Calculated properties

Compound  Space group  Case  Theory  Result
cesium rubidium osmium oxide CsRbOsO$_{4}$  I$\bar{4}$, tetragonal  ordered, space group I$\bar{4}$, 78% unlike pairs  r2SCAN meta-GGA  volume 27.0 Å³/atom
Sr$_{2}$ZrO$_{2}$S$_{2}$  I4/mmm, tetragonal  -  DFT-LDA  bulk modulus 98 GPa